Computed values

When the reaction Mo(PhEt)2 → C16H19Mo* + H* (by C-H scission, on the surface's metal atoms; Mo(PhEt)2 = bis(ethylbenzene)molybdenum) at a full inhibitor layer of aniline (bound by aniline → C6H6N* + ½ H2; 4.5 per nm²), less one molecule per cell, on clean TiN(100) (surface cell area 1.78 nm², p = 10 Pa) is calculated with transition-state theory on optB88-vdW//r²SCAN+rVV10 (remark: not checked against measurements; a structure isn't fully relaxed; assumes that the H is carried off; other bonds change too; with estimated vibrations), the log10 of net reaction events per site per second at 150 °C, disregarding competing reactions is -8.7, the log10 of net reaction events per site per second at 250 °C, disregarding competing reactions is -7.4 and the log10 of net reaction events per site per second at 350 °C, disregarding competing reactions is -6.5. We ran transition-state theory on rev-vdW-DF2//r²SCAN+rVV10 on the reaction [C4H10O3P]* + MoOCl4 → Cl* + [C4H10O3P]MoOCl3* at a full inhibitor layer of butylphosphonic acid (bound by BuPO3H2 → PC4H10O3* + ½ H2; 5.4 per nm²), less one molecule per cell, on clean (110) facet of W (surface cell area 1.48 nm², p = 10 Pa) (remark: not checked against measurements; each molecule is taken to wait as the bound ion; from a constrained structure, not a true saddle; the adsorbed precursor is ionized, so this holds only at about one per cell; the product can fall back, so it assumes a further step that takes 1 s; the reference layer relaxed to a lower form; with estimated vibrations) and found that its log10 of net reaction events per site per second at 250 °C, disregarding competing reactions is -8.0, its log10 of net reaction events per site per second at 400 °C, disregarding competing reactions is -6.6 and its log10 of net reaction events per site per second at 550 °C, disregarding competing reactions is -5.6.